r2SCAN+rVV10 predicts that the reaction MoOF4 → MoOF3* + F* at a full inhibitor layer of acetylacetone (enol) (bound by Hacac → C5H7O2* + ½ H2; 3.4 per nm²) on bare (100) face of TiN (lateral cell area: 1.78 nm²) has a TS bond length of the reacting Mo–F pair of 2.59 angstrom and a TS bond length of the reacting F–Ti pair of 1.98 angstrom.

r2SCAN predicts that an O vacancy with added Cl near the interface of amorphous Al2O3 on amorphous In3GaZn2O8 (0.4 Å into the amorphous In3GaZn2O8 from interface 1) (remark: one site in one model; a lower structure may be missing; not checked against measurements) has a passivation reaction energy referenced to Cl2 molecules, with the Fermi level at mid-gap of amorphous In3GaZn2O8 (negative = exothermic) of -0.89 eV and a passivation reaction energy with HCl as source and 1/2 H2 as by-product, E_F at mid-gap of amorphous In3GaZn2O8 (negative if exothermic) of 0.08 eV.